formula & symmetry & case & method & remark & result \\
\hline
Si(001) slab & - & d_slab = 16.3 Å, hydrogen termination & DFT-PBEsol & - & distance between the film's outermost nuclei other than H 14.90 Å; shortest distance between two atoms other than H 2.342 Å \\
GeBi₂Sb₂Te₇ & P3m1, no. 156 & - & DFT-r2SCAN & doubtful: it includes the strain energy of another functional's geometry & formation energy -0.2 eV/atom \\
In₂BAs₃(112̄0) slab & P3m1, no. 156 & film thickness 8.0 Å & DFT-PBEsol & - & surface energy 0.2 J/m2 \\
HfPtSe₃Te & Pm, no. 6 & selenium-site iodine (site 1 of 3), 16.7% I substitution & r2SCAN+D3(BJ) & - & density of states within about 0.4 eV of the Fermi level 0.400 states/eV per atom \\